First-principles data

1. CO adsorbed on Ru(0001) precovered with 5.9 Cl per nm², 1.02 nm² cell: rev-vdW-DF2 adsorbate net charge from Bader charge analysis -0.20 e, adsorbate-induced work function change 0.24 eV, largest harmonic frequency of the adsorbed species 1961 cm^-1
2. SiN(C(CH3)(NCH(CH3)2))(CH(CH3)2) on the Ni/Si-terminated NiSi(111) surface: rev-vdW-DF2 adsorbate net charge from Bader charge analysis -0.30 e, work function change upon adsorption at one adsorbate per 1.54 nm² -1.26 eV, largest harmonic frequency of the adsorbed species 3125 cm^-1
3. adsorbed CH3C(CH)O on Si-terminated CoSi2(111): rev-vdW-DF2 adsorbate net charge from Bader charge analysis -1.18 e, work function change upon adsorption at one adsorbate per 1.12 nm² -0.74 eV, largest harmonic frequency of the adsorbed species 3057 cm^-1
4. ClF3 adsorbed on F-terminated Si(100)-(2×1) with one F per dimer atom, adsorbed without dissociation, 0.85/nm²: r2SCAN+rVV10 (remark: at best metastable, as a reacted form is lower in r2SCAN+rVV10) Q_Bader(adsorbate), net -0.03 e, adsorption-induced vacuum level shift -0.18 eV
5. TiNF adsorbed on the N/Ti-terminated TiN(100) surface: rev-vdW-DF2 adsorbate net charge from Bader charge analysis -0.63 e, work function change upon adsorption at one adsorbate per 1.07 nm² 0.71 eV, largest harmonic frequency of the adsorbed species 731 cm^-1
6. EtOH adsorbed on a free monolayer of WSe2, coverage 0.66 per nm², intact: r2SCAN+rVV10 Q_Bader(adsorbate), net -0.01 e, adsorption-induced vacuum level shift -0.10 eV
7. SiCl4 adsorbed on bare IrO2(110), coverage 0.83 per nm², intact: r2SCAN+rVV10 (remark: the thin slab distorts; at best metastable, as a reacted form is lower in r2SCAN+rVV10) Q_Bader(adsorbate), net 0.26 e, work function shift upon adsorption -1.10 eV
8. SiH2(NHtBu)2 adsorbed on bare Mo(110), adsorbed without dissociation, 0.65/nm²: r2SCAN+rVV10 (remark: at best metastable, as a reacted form is lower in r2SCAN+rVV10) Q_Bader(adsorbate), net -0.63 e, work function shift upon adsorption -1.26 eV
9. Pt(MeCp)Me3 adsorbed on bare cubic TaN(100), distorted, adsorbed without dissociation, 0.65/nm²: r2SCAN+rVV10 (remark: partly dissociated, with a bond stretched by over 18%; the thin slab distorts; the surface is metastable, as it has a lower form) Q_Bader(adsorbate), net -1.15 e, work function shift upon adsorption -0.04 eV
10. SiH2I adsorbed on Ni-terminated δ-Ni2Si(100) (axes b < a < c): rev-vdW-DF2 (remark: a pose with a barely broken bond is lower; some starts fell apart, so it may be short-lived) adsorbate net charge from Bader charge analysis 0.14 e, work function change upon adsorption at one adsorbate per 1.05 nm² -0.03 eV, largest harmonic frequency of the adsorbed species 2150 cm^-1
11. Rh(CH2CHCH2)3 adsorbed on Rh(111) precovered with 5.1 H per nm², 1.57 nm² cell: rev-vdW-DF2 adsorbate net charge from Bader charge analysis 0.29 e, adsorbate-induced work function change -1.61 eV, largest harmonic frequency of the adsorbed species 3130 cm^-1
12. MoCl5/RuAl(110) adsorption system with a bare substrate, adsorbed without dissociation, 1.00/nm²: r2SCAN+rVV10 (remark: at best metastable, as a reacted form is lower in r2SCAN+rVV10) Q_Bader(adsorbate), net -1.18 e, work function shift upon adsorption 1.06 eV, unsigned net spin moment of the adsorbate by Hirshfeld population analysis 1.65 μ_B